Calculated properties

Task: estimate the HSE result for hexagonal ZrO.
Answer: calculated energy band gap 0.00 eV

Task: estimate the r²SCAN result for Pd6Ge2As (P-62m).
Answer: calculated energy band gap 0.00 eV

Task: estimate the WC result for MoReS4 (Pc).
Answer: calculated energy band gap 0.00 eV

Task: estimate the SOGGA result for Ag5Cu(110) surface (P4/mmm) (8.1 Å slab).
Answer: calculated energy band gap 0.00 eV